| formula | case | theory | remark | slab HOMO energy vs. vacuum before the reaction step [eV] | E_LUMO (slab, before reaction, vs. vacuum) [eV] | highest occupied orbital energy ε_HOMO of the slab relative to E_vac (post-step, any volatile product removed) [eV] | lowest unoccupied energy level of the slab relative to vacuum after the reaction step and removal of any gaseous product [eV] |
|---|---|---|---|---|---|---|---|
| amorphous SiO2 with 4.1 OH per nm² | etch step (*O)SiCl3 + HCl(g) → *OH + SiCl4(g) (HCl breaking the last Si-O back bond; once the site has reacted with 2 HCl), at the Si that starts bonded to O at 1.61, Cl at 2.01, Cl at 2.03 and Cl at 2.04 Å, whose 1.61 Å bond breaks, 1.45 nm² cell | r²SCAN+rVV10 | one patch of a glass that a learned potential made; one site of one small amorphous model; the surface is metastable, as it has a lower form | -8.06 | -1.65 | -7.99 | -1.54 |